crystal	symmetry	functional	result
Cu3WO6	Pa-3	r²SCAN+U	formation energy per atom -1.35 eV atom⁻¹
BiSc2O5	C2/c	r²SCAN+rVV10	atomic volume 13.4 Å^3/atom